First-principles data

Calculations on Sr-adjacent fourfold vacancy in the HfO2 lattice at a Δμ(O) of −2 eV with VASP (PBEsol, Makov-Payne) yield a correlation energy U of 0.552 eV.